DFT results

LAK on r2SCAN geometries gives an O atom (bonded to 1 In and 2 Ga; to 1 In, 2 Ga and 1 Zn without the defect; 2.37 Å from the defect) at interstitial H (charge -1; as a hydroxyl; nearest metals Ga at 2.3 Å, Ga at 2.3 Å, Zn at 2.4 Å, Zn at 2.5 Å and In at 3.2 Å) in a-InGaZnO4 (cooling rate 270 K/ps) (remark: such values missed their lab check; a learned potential made the glass; metals trap two of the electrons, and in HSE06 such forms are almost never as stable as charge +1; includes a lasting rearrangement of the glass) a quadrupole coupling C_Q of ¹⁷O of 3.33 MHz.